compound  space group  system  functional  remark  result
one Y atom on free-standing pristine monolayer GaS  -  where it lands  r2SCAN+rVV10  -  q_Bader(Y) 1.45 e; Hirshfeld atomic spin moment, Y 0.81 Bohr magnetons; total magnetisation 1 Bohr magnetons; shortest yttrium–sulfur distance 2.59 Å
bare TiN(100) vs. amorphous SiO2 (4.1 OH nm⁻²)  -  initial uptake of tricarbonyl(trimethylenemethane)ruthenium after the inhibitor butanal (100 Pa; a full layer wherever it stays), precursor at 10 Pa  transition-state theory on r2SCAN+rVV10 (no better than guessing on published processes)  this method missed its lab check on sticking probabilities; first steps on ideal surfaces, not a film's selectivity; one patch of a glass that a learned potential made; the limits are for a further step that takes 1 s or no time; the reference surface relaxed to a lower form; the slab has a lower form; this approach missed its lab check on selectivity; uptake on TiN(100) is rough  lower limit of log10(uptake rate on TiN(100) / uptake rate on SiO2) at 250 °C -20.7; lower limit of log10(uptake rate on TiN(100) / uptake rate on SiO2) at 350 °C -19.1; log10 of the TiN(100)/SiO2 uptake rate ratio, upper limit, at 250 °C -17.8; log10 of the TiN(100)/SiO2 uptake rate ratio, upper limit, at 350 °C -13.1
gas-phase silylation RuCp2 + SiH4 → Ru(SiH3)Cp + CpH  -  -  transition-state theory with Eckart tunneling on ωB97M-V//ωB97X-D3(BJ)  not checked against measurements; in ωB97M-V at 300 °C it's limited by the products' separation, so only an upper bound  log10 of the per-collision reaction probability at 100 °C in the high-pressure limit -42.1; log10 of the per-collision reaction probability at 200 °C in the high-pressure limit -32.4; log10 of the per-collision reaction probability at 300 °C in the high-pressure limit -26.1; log10 of the per-collision reaction probability at 400 °C in the high-pressure limit -21.6
elemental rhodium (Rh)  Fm-3m  free-standing (100) nanofilm (thickness 0.76 nm), 4 atomic layers, with 6.9 Cl atoms/nm² adsorbed in an ordered layer on the top face  RPBE on rescaled r2SCAN geometries  -  N(EF) per atom of the conductor 1.84 states/(eV atom)
HfO2 with the monoclinic P21/c structure, Ca acceptors on 3.12% of the cation sublattice, O-site vacancies (1.56%) providing charge compensation  -  clamped to the polar phase's (001) plane at +2% biaxial strain, in its own lowest orientation, one quasi-random Hf31CaO63 cell  r2SCAN+rVV10  -  ρ 9.884 g/cm³; effective polar vibrational mode frequency 344 cm^-1
wurtzite AlN with Ca on 16.7% of the cation sites and Si on 16.7% of the cation sites  -  (0001) film at -2% biaxial strain, one quasi-random Al32Ca8Si8N48 cell  PBEsol  not checked against measurements  longitudinal wave velocity along the c axis at constant electric displacement 9.79 km s⁻¹
one H trapped in an O vacancy in amorphous InGaZnO4  -  charge +1, with H bonded to Zn at 1.75 Å, In at 2.01 Å, and 2.70 Å from the nearest O  r2SCAN  a learned potential made the glass; this method's wavenumbers just missed their lab check  top harmonic frequency among the H vibrations 1234 cm^-1; net Bader charge of H -0.46 e
Al2O3(0001) (α phase, bare surface)  -  reaction Al(CH3COO)* + CH3COOH(g) → Al(CH3COO)2* + H* (on O) at a top Al atom (originally bonded to 3 O), 1.37 nm² cell  r2SCAN+rVV10  not checked against measurements  ligand uptake energy (negative = exothermic) -3.70 eV
β-Si3N4(0001) covered with NH2 (6.0 nm⁻²) and NH (6.0 nm⁻²)  -  band of the symmetric N-C stretch of CH3 bonded to N (mixed with the rock of CH3 bonded to N; one mode per cell) at the reacting site after the step N-H* + SiMe3(NMe2) → N-SiMe2(NMe2)* + CH4, 1.5 nm² cell  PBEsol  the product may have lower forms  mean length of the bonds involved in the stretch 1.447 Å
amorphous In-Zn oxide (In:Zn = 1:1)  -  O atom (bonded to 3 In and 1 Zn; 3.32 Å from the defect) at an O vacancy (charge 0; the missing O was bonded to 1 In and 3 Zn; nearest metals In at 1.5 Å, Zn at 1.7 Å, Zn at 2.4 Å, Zn at 2.4 Å and In at 3.4 Å)  r2SCAN  not checked against measurements; a learned potential made the glass; with the core hole its sign may differ  initial-state O 1s core-level binding energy shift relative to the O average in the defect-free film 0.39 eV; initial-state O 1s core-level binding energy shift relative to the same atom in the defect-free structure 0.07 eV
wurtzite AlN  P63mc  As on N's site, charge +1, spin 1/2, about C3v symmetry, nucleus: Al with 4 N at 1.86 to 1.93 Å, 4.77 Å from the atom with the most spin, mean of 3 alike  HSE06  -  integrated spin magnetization in the atom's Voronoi volume 0.005 electrons; spin-up minus spin-down s occupation in the atom's PAW sphere 0.001 electrons; site-projected net spin of p character (PAW sphere) 0.003 electrons; d-orbital spin population in the atom's PAW sphere 0.001 electrons
breakup of a C6 chain into CCCC and C2 (all adsorbed) on the aluminum/scandium-terminated (111) face of Al3Sc  -  chain-C6: a chain of bare carbon atoms  harmonic transition-state theory on rev-vdW-DF2  this method missed its lab check on barriers  log10(k1/s⁻¹), forward step, T = 200 °C 0.0; log10(k1/s⁻¹), forward step, T = 300 °C 2.2; log10(k1/s⁻¹), forward step, T = 400 °C 3.8
CH2CHC(O)CHCHCCH on the (110) surface of molybdenum  -  -  RPBE//rev-vdW-DF2  the same calculation in rev-vdW-DF2 missed its lab check on binding energies  free energy of adsorption with harmonic vibrational contributions at 200 °C and 10 Pa -3.27 eV; free energy of adsorption with harmonic vibrational contributions at 300 °C and 10 Pa -2.91 eV; free energy of adsorption with harmonic vibrational contributions at 400 °C and 10 Pa -2.55 eV
Cu(CH3CH(CH3)NC(CH3)NC(CH3)CH3)(ads) on Cu(111)  -  -  rev-vdW-DF2  -  nearest-neighbour distance from adsorbate Cu to surface Cu 2.42 Å; largest C-C bond length inside the adsorbate 1.53 Å; longest C-N bond length in the adsorbate 1.48 Å; adsorbate Cu–N bond length 1.94 Å
monoclinic hafnium(IV) oxide  P21/c  complex of a carbon substitutional on oxygen and a silicon substitutional on hafnium, in its lowest form at each charge  HSE06  its two charges lie on unlike sites or axes; not checked against measurements  (+2/-2) charge transition level above the VBM at -1.5% hydrostatic volume change 3.469 eV; (+2/-2) charge transition level above the VBM at +1.5% hydrostatic volume change 3.404 eV; (+2/-2) charge transition level above the VBM at -2% biaxial strain in the (001) plane 3.473 eV; (+2/-2) charge transition level above the VBM at +2% biaxial strain in the (001) plane 3.437 eV; CTL (+2/-2) referenced to the valence band edge at -1% strain, uniaxial loading along [100] 3.458 eV; CTL (+2/-2) referenced to the valence band edge at +1% strain, uniaxial loading along [100] 3.399 eV
(101) surface of α-cristobalite SiO2 with a single-silanol density of 4.9 nm⁻²  -  N atom (in a molecule with no bond to the surface; bonded to 2 C and Sn) of intact adsorbed Sn(NMe2)4, coverage 0.61 per nm²  r2SCAN+rVV10  -  N-C bond distance 1.45 Å; N-Sn bond distance 2.03 Å; perpendicular height above the outermost heavy atom of the adsorbate-free substrate 4.6 Å